First-principles data

| Crystal | Case | Theory | Remark | Change in work function on coating (the step in the vacuum level, with no band bending) [eV] |
|---|---|---|---|---|
| 4H-SiC(0001), with one OH on each top Si atom | ordered monolayer of the aminosilane C16H34F3NSi (O-H* + R-SiMe2(NMe2) → O-SiMe2R* + HNMe2, R = 12,12,12-trifluorododecyl), 2.44 molecules per nm², 1 per cell | r²SCAN+rVV10 on rev-vdW-DF2 geometries | this kind of calculation missed its lab check; on the hexagonally stacked one of this polytype's two terraces; such changes were mostly too negative; the uncoated slab has two close forms, which differ in work function | 0.52 |
| clean rutile SnO2(110) | ordered monolayer of the carboxylic acid C13H10O2 (R-COOH → RCOO* + H*, R = biphenyl-4-yl, H* on a surface anion), 3.11 molecules per nm², 2 per cell | rev-vdW-DF2 | this kind of calculation missed its lab check; sensitive to the slab's thickness; such changes were mostly too negative | -2.11 |